Compound  Space group  System  Theory  Remark  Result
AlRu  Pm-3m, cubic  step along [010] on the Al-terminated (100) surface, no reconstruction, monolayer-high  r2SCAN+rVV10 on rescaled PBEsol geometries  this method missed its lab check  step formation energy per length (extrapolated to an isolated step from terraces 6.0 to 14.9 Å wide) 348.1 meV/Å
Rh  Fm-3m, cubic  close-packed step with a triangular microfacet (type B) between (111) terraces, no reconstruction, monolayer-high  DFT (PBEsol)  the same calculation in r2SCAN+rVV10 missed its lab check  step formation energy per length (extrapolated to an isolated step from terraces 5.4 to 14.6 Å wide) 193.1 meV/Å
Ru  P63/mmc  open step along [1-100] on the (0001) surface, unreconstructed, one layer high  r2SCAN+rVV10 on rescaled PBEsol geometries  this method missed its lab check; run without spin, though a magnetic state lies lower  step formation energy per length (extrapolated to an isolated step from terraces 4.0 to 9.4 Å wide) 256.7 meV/Å
Ir  Fm-3m, cubic  step running along the [011] direction on the (100) facet, no reconstruction, monolayer-high  DFT (PBEsol)  the same calculation in r2SCAN+rVV10 missed its lab check; not converged with the slab's thickness or the k-mesh  step formation energy per length (extrapolated to an isolated step from terraces 4.1 to 14.9 Å wide) 74.6 meV/Å
Mo  Im-3m, cubic  step running along the [-111] direction on the (211) facet, no reconstruction, monolayer-high  RPBE on rescaled PBEsol geometries  the same calculation in r2SCAN+rVV10 missed its lab check; depends on the convention for the terraces' area, here their perpendicular projection  step formation energy per length (extrapolated to an isolated step from terraces 6.6 to 15.5 Å wide) 65.4 meV/Å
Al  Fm-3m  B step (close-packed, with a triangular microfacet) on the (111) surface, unreconstructed, one layer high  r2SCAN+rVV10 on rescaled PBEsol geometries  this method missed its lab check  step formation energy per length (extrapolated to an isolated step from terraces 5.7 to 15.6 Å wide) 98.0 meV/Å
Cu  Fm-3m, cubic  step running along the [1-10] direction on the (110) facet, no reconstruction, monolayer-high  DFT (PBEsol)  the same calculation in r2SCAN+rVV10 missed its lab check; not converged with the slab's thickness or the k-mesh  step formation energy per length (extrapolated to an isolated step from terraces 5.4 to 16.1 Å wide) 1.3 meV/Å
W  Im-3m, cubic  step running along the [1-11] direction on the (110) facet, no reconstruction, monolayer-high  r2SCAN+rVV10 on rescaled PBEsol geometries  this method missed its lab check  step formation energy per length (extrapolated to an isolated step from terraces 6.4 to 14.2 Å wide) 214.2 meV/Å